Within scalar-relativistic MP2, an isolated system of one neutral chromium atom and one neutral rhodium atom (b = 0 trajectory on the lowest electronic state found, as a function of relative translational energy) (remark: not checked against measurements; less sure, as one determinant describes the pair poorly) is found to have a classical turning point at 1 eV of 1.624 angstrom.

Within scalar-relativistic LDA, an isolated pair of neutral Cu and As atoms (lowest electronic state found, head-on collision, by centre-of-mass energy) (remark: not checked against measurements) is found to have a classical turning point at 1 eV of 1.635 angstrom, a classical turning point at 3 eV of 1.564 angstrom, a classical turning point at 10 eV of 1.417 angstrom, a classical turning point at 30 eV of 1.225 angstrom, a classical turning point at 100 eV of 0.993 angstrom and a classical turning point at 300 eV of 0.789 angstrom.

Within optB88-vdW//rev-vdW-DF2, Al(CH₂CHCH₂)I(ads) on IrAl(110) with Al/Ir termination (remark: the same calculation in rev-vdW-DF2 missed its lab check) is found to have a formation energy referenced to solid Al and gas-phase CH₄, HI and H₂ of -0.62 eV.

Within RPBE, platinum (space group Fm3̄m) (pure shear stress on the (111) plane in the [1̄1̄2] direction) (remark: not checked against measurements; sensitive to the electronic smearing; in r2SCAN an instability sets in before the peak) is found to have a γ_eng at τ_peak of 16.2 %.

L10 TiGa (relaxed using the r2SCAN functional) was studied in r2SCAN + SOC + Boltzmann transport with a constant relaxation time (remark: the same calculation in r2SCAN missed its lab check on Hall coefficients for a constant mean free path), where its low-field ordinary Hall constant at 295 K for a field applied along the a direction (positive if hole-like) equals -0.821 ×10⁻¹⁰ m³/C, its low-field ordinary Hall coefficient R_H at 295 K for B ∥ c equals -0.853 ×10⁻¹⁰ m³/C and its direction-averaged initial slope dρ_H/dB of the ordinary Hall resistivity at 295 K (negative if electron-like) equals -0.832 ×10⁻¹⁰ m³/C.

an adlayer of (CH3)3CN on Si-terminated Mo3Si(110) (2.03 nm² cell) was studied in rev-vdW-DF2, where its work function Φ at 2.0 nm⁻² equals 3.80 eV, its average QTAIM (Bader) charge per adsorbate at 2.0 nm⁻² equals -1.19 e, its work function Φ at 2.5 nm⁻² equals 3.65 eV, its average QTAIM (Bader) charge per adsorbate at 2.5 nm⁻² equals -1.20 e, its work function Φ at 3.0 nm⁻² equals 3.56 eV and its average QTAIM (Bader) charge per adsorbate at 3.0 nm⁻² equals -1.21 e.

The band of the O-H stretch of weakly hydrogen-bonded OH bonded to two Zr (one mode per cell) at the reacting site after the step O-H* + HfCl4 → O-HfCl3* + HCl on hydroxylated monoclinic ZrO2(-111), with 4.5 bridging OH per nm² (1.3 nm² cell) was studied in r2SCAN+rVV10 (remark: the product may have lower forms), where its bond length averaged over the stretching bonds equals 0.967 angstrom, its Cartesian interatomic force constant along the bond equals 45.8 eV/Å² and its H-bond length d(H···Cl) equals 2.23 angstrom.

A loss peak (mostly the O-H stretch of hydrogen-bonded OH bonded to two Al and Hf; the higher in wavenumber of 2 such) in the infrared difference spectrum (after less before, reacting groups only, field normal to the surface, 20 cm-1 line width) of the step O-H* + O-HfCl3* → (O)2HfCl2* + HCl (earlier: HfCl4 binds at O-H and loses Cl as HCl) on (0001)-oriented α-Al₂O₃ with a hydroxylated surface (15.3 bridging OH sites/nm²) (simulation cell of 1.4 nm²) was studied in r2SCAN+rVV10 (remark: such values missed their lab check in r2SCAN+rVV10; the product may have lower forms), where its band position (harmonic approximation) equals 3402 cm^-1.

Within B2GP-PLYP-D3(BJ)//ωB97X-D3(BJ), the gas-phase dissociation FeO(OH)2 → Fe(OH)2 + O (remark: not checked against measurements; the double hybrid and the other functionals disagree; spin-contaminated) is found to have an energy required to break the bond at T = 0 K of 1.79 eV.

Within ωB97M-V/SMD//B3LYP-D4 with 12 explicit outer waters, 1:1 complex formation in water (TaF₄(OH)(H₂O) + HF ⇄ TaF₅(H₂O)₂) (remark: not checked against measurements, and ωB97M-V/SMD's mean absolute error on binding constants is 1.8 log units) is found to have a log K at 25 °C of 0.3 and a standard molar Gibbs energy of reaction at 25 °C of -2.0 kJ mol⁻¹.

the intermediate in the aqueous cleavage of the Si-Si bond of Si(SiH3)3-SiH3 (a cluster model of silicon) by water (3 further explicit waters, in pure water, direct path with no adduct; at this point: with the bond broken and a new group on the center) was studied in B3LYP-D4/C-PCM, where its silicon–silicon separation along the bond to the leaving group equals 3.993 angstrom, its length of the new Si-O bond equals 1.687 angstrom and its new bond–leaving group bond angle equals 50 deg.

Within ωB97M-V//ωB97X-D3(BJ), gaseous CuCl(SMe2) (name: chloro(dimethyl sulfide)copper) (remark: not checked against measurements; the double hybrid and the other functionals disagree) is found to have an adiabatic ionisation energy of 8.81 eV and an AEA with rearrangement upon electron attachment of 1.07 eV.

Within r2SCAN+rVV10, AlN(0001) with OH on three of every four top Al atoms and H₂O on the fourth, with adsorbed HF (molecular adsorbate, areal density 1.00 nm⁻²) (remark: the slab has an unscreened polarization field; the surface is metastable, as it has a lower form; at best metastable, as a reacted form is lower in r2SCAN+rVV10) is found to have a net atoms-in-molecules (Bader) charge on the adsorbate of -0.08 e and an adsorption-induced vacuum level shift of 0.36 eV.

Within r2SCAN+rVV10, the reaction [C5H13O2Si]* + Hf(NMe2)4 → NMe2* + [C5H13O2Si]Hf(NMe2)3* (Hf(NMe2)4 = tetrakis(dimethylamido)hafnium) at a full inhibitor layer of trimethoxy(propyl)silane (bound by Si(nPr)(OMe)3 → SiC5H13O2* + CH2O* + ½ H2; 2.0 per nm²) on bare Mo(110) surface (supercell area of 1.54 nm²) (remark: not checked against measurements; a product has no bond to the surface, and might desorb; other bonds change too) is found to have a reaction energy from the separated reactants to the adsorbed products of 0.03 eV.

the reaction PO* → O* + P* on Si-terminated PtSi(011) (axes b < a < c) was studied in harmonic transition-state theory on optB88-vdW//rev-vdW-DF2 (remark: the same calculation in rev-vdW-DF2 missed its lab check on barriers; the surface itself rearranges), where its log10 of the reverse rate constant in s⁻¹ at 300 °C, per site at unit coverages equals 9.3.

Within r2SCAN+rVV10, (0001)-oriented wurtzite Al₀.₆₇Sc₀.₃₃N between short-circuited tantalum-terminated TaN(111) electrodes (8 cation layers thick, ordered alloy with zigzag minority-cation chains, rock-salt TaN strained to match the film, abrupt single-domain model, interface with the polarization pointing away from it) (remark: not checked against measurements; the electrode is strained by up to 5.4%) is found to have a vertical distance between the outermost film cations and the electrode's surface plane of 2.53 angstrom, a buckling Δz of the first electrode plane of 0.03 angstrom, an areal charge density σ of the nearer electrode half from Bader analysis of 3.77 e/nm², a mean QTAIM charge of the outermost N atoms in the film of -2.09 e and a greatest out-of-plane protrusion of the film's N atoms past its interfacial cation layer of 0.53 angstrom.

Within HSE06-D3(BJ)//r2SCAN+rVV10, the reaction Zn* + pyridine(g) → Zn(py)* (py = pyridine) at a top Zn atom (originally bonded to 4 F and 1 O) on F-terminated wurtzite ZnO(101̄0) with 11.9 F/nm² (cell area 1.34 nm²) (remark: not checked against measurements; a state may be metastable; the surface is metastable, as it has a lower form) is found to have a ligand uptake energy (negative = exothermic) of -1.13 eV.

Within transition-state theory with Eckart tunneling on ωB97M-V//ωB97X-D3(BJ), the gas-phase reaction Hf(CH3O)3Cp + B(OH)(OSiH3)2 → Hf(OB(OSiH3)2)(CH3O)2Cp + CH3OH (second reactant: a molecular model of boron's hydroxyl; surface modeled: silica) (remark: not checked against measurements; overstated, as the saddle lies below the reactants) is found to have a log₁₀ of the second-order rate constant (cm³ molecule⁻¹ s⁻¹) in the infinite-pressure limit at 100 °C of -15.0, a log₁₀ of the second-order rate constant (cm³ molecule⁻¹ s⁻¹) in the infinite-pressure limit at 200 °C of -15.5, a log₁₀ of the second-order rate constant (cm³ molecule⁻¹ s⁻¹) in the infinite-pressure limit at 300 °C of -15.8 and a log₁₀ of the second-order rate constant (cm³ molecule⁻¹ s⁻¹) in the infinite-pressure limit at 400 °C of -16.0.

Within LAK, LaNi₄B (space group P6/mmm) (relaxed using the r2SCAN functional) is found to have a Sharvin conductance per unit area through the (0001) plane of 0.658 ×10¹⁵ S/m², a Sharvin conductance per unit area through the (101̄0) plane of 0.296 ×10¹⁵ S/m², a Sharvin conductance per unit area through the (112̄0) plane of 0.296 ×10¹⁵ S/m² and a Sharvin conductance per unit area through the (101̄1) plane of 0.445 ×10¹⁵ S/m².

Within rev-vdW-DF2//r2SCAN+rVV10, (cyclopentadienyl)trimethoxohafnium adsorbed on a full inhibitor layer of butanethiol (bound by BuSH → C4H9* + S* + ½ H2; 2.7 per nm²), less one molecule per cell, on bare W(110) surface (supercell area of 1.48 nm²) (remark: not checked against measurements) is found to have a molecular ΔE_ads (negative for binding) of -0.89 eV.

the decomposition of adsorbed SiH₂N(C(CH₃)(NCH₃))(CH₃) to adsorbed N,N'-dimethylacetamidinate and adsorbed SiH₂ over the Ni/Si-terminated (111) surface of NiSi (Me-amd: N,N'-dimethylacetamidinate) was studied in RPBE//rev-vdW-DF2 (remark: not checked against measurements), where its reaction energy with each species adsorbed separately equals -0.54 eV.

an Cr atom adsorbed on free-standing graphene containing a divacancy with 4 O-for-C substitutions around its edge was studied in RPBE on r2SCAN+rVV10 geometries (remark: the same calculation in r2SCAN+rVV10 missed its lab check; may not be converged), where its energy of the transition state for crossing the sheet, with the free atom as zero equals 0.80 eV and its energy of the penetration transition state referenced to the adatom on the pristine sheet equals 0.75 eV.

Within HSE06-D3(BJ)//r2SCAN+rVV10, tetrakis(ethylmethylamido)hafnium adsorbed on a full inhibitor layer of trimethoxy(propyl)silane (bound by Si(nPr)(OMe)3 + H* → SiC5H13O2* + CH4O; 2.8 per nm²), less one molecule per cell, on amorphous SiO₂ with 4.1 OH/nm² (supercell area of 1.45 nm²) (remark: not checked against measurements; crowded by its periodic images; one patch of a glass that a learned potential made; the slab has a lower form) is found to have a molecular ΔE_ads (negative for binding) of -1.16 eV.

The reaction Ge (adatom) + Sb (top layer) → Ge (top layer) + Sb (adatom) (an adatom's exchange into the top layer) on clean Si(001)-2×1, with its top layer of Sb (2.36 nm² cell) was studied in r2SCAN+rVV10, where its lower bound on the size of the imaginary frequency along the reaction coordinate at the TS equals 49 cm^-1.

Within ωB97X-D3(BJ), gaseous InMe3(thf)⁺ (doublet, cation of: trimethyl(tetrahydrofuran)indium) is found to have a shortest distance from the central indium atom to a ligand carbon atom of 2.104 angstrom, a longest In(center)–C(ligand) distance of 2.614 angstrom, an In-O internuclear distance of 2.236 angstrom, a smallest angle subtended at indium by two bonded carbon atoms of 96 deg, a widest C–In–C angle of 156 deg and a C-In-O bond angle (min.) of 91 deg.

An In atom (bonded to 5 O; 2.99 Å from the defect) at interstitial H (charge -1; as a hydroxyl; nearest metals Ga at 2.5 Å, In at 2.7 Å, In at 3.0 Å, In at 3.0 Å and In at 3.3 Å) in In-Ga-Zn oxide (amorphous, 3:1:1 metal atomic ratio) was studied in HSE06 on r2SCAN geometries (remark: such values missed their lab check, which had only other elements; a learned potential made the glass; it may ionize in a larger cell; metals trap two of the electrons, and in HSE06 such forms are almost never as stable as charge +1; includes a lasting rearrangement of the glass), where its ¹¹⁵In quadrupole coupling C_Q (eQV_zz/h) equals 201 MHz.

Ag on Hf's site in monoclinic HfO2 (space group P21/c) (net spin 1 μB at charge +2 and 0 μB at charge +1, in a metastable form at charge +1) was studied in DD-r2SCAN (remark: the host also self-traps holes; from an extrapolated curve; such barriers missed their lab check, and real ones can be far lower), where its E_b,p (classical, CC diagram, q = +1 before capture) equals 0.04 eV and its hole capture barrier from Marcus theory (initial charge state +1) equals 0.04 eV.

dissociation of adsorbed Co(CH₃NC(CH₃)NCH₂) into adsorbed Co and adsorbed CH₃NC(CH₃)NCH₂ on Co/Si-terminated CoSi(100) was studied in harmonic transition-state theory on rev-vdW-DF2 (remark: this method missed its lab check on barriers), where its 200 °C forward rate constant, log10(k/s⁻¹) equals 4.1, its 300 °C forward rate constant, log10(k/s⁻¹) equals 5.5, its 400 °C forward rate constant, log10(k/s⁻¹) equals 6.5 and its log10 of the reverse rate constant in s⁻¹ at 300 °C, per site at unit coverages equals 7.7.

ScSn2 (space group I41/amd) (r2SCAN structure) was studied in r2SCAN + SOC, where its Sharvin conductance per unit area through the (001) plane equals 0.265 ×10¹⁵ S/m², its Sharvin conductance per unit area through the (100) plane equals 0.516 ×10¹⁵ S/m², its Sharvin conductance per unit area through the (110) plane equals 0.495 ×10¹⁵ S/m², its Sharvin conductance per unit area through the (101) plane equals 0.513 ×10¹⁵ S/m² and its Sharvin conductance per unit area through the (111) plane equals 0.494 ×10¹⁵ S/m².

Within r2SCAN-D4//ωB97X-D3(BJ), gaseous Mo(NtBu)Cl⁺ (triplet, cation of: (tert-butylimido)chloromolybdenum) (remark: the singlet is spin-contaminated, so the true gap is probably about twice this) is found to have a singlet–triplet electronic energy gap (E_S − E_T) of 0.27 eV.

Within ωB97M-V/SMD//B3LYP-D4, HF-promoted aqueous hydrolysis of the Si–H bond in a Si(SiH₃)₃-H cluster representing silicon (3 extra explicit H2O, [etchant] = 1 M, associative pathway) (remark: this method missed its lab check) is found to have an electronic energy change on forming the reactant complex from the isolated reactants of -21.9 kJ mol⁻¹, a ΔE_elec of TS1 (Si–O formation, 2 H transfers) vs. separated reactants of 92.1 kJ mol⁻¹, an electronic energy of the adduct intermediate relative to the separated reactants of 84.0 kJ mol⁻¹, an electronic energy of TS2 (Si–H bond cleavage and H transfer) relative to separated reactants of 84.8 kJ mol⁻¹ and an electronic energy of the product complex relative to the isolated reactants of -40.6 kJ mol⁻¹.

Within transition-state theory on r2SCAN+rVV10, (cyclopentadienyl)tris(dimethylamido)hafnium adsorbed on a full inhibitor layer of 1-octanethiol (bound by OctSH → C8H17S* + ½ H2; 6.1 per nm²), less one molecule per cell, on bare Cu(111) (1.48 nm² cell, gas at 10 Pa) (remark: not checked against measurements; with estimated vibrations) is found to have a log10 θ_eq of the intact molecule at 250 °C, neglecting reactions of -10.6.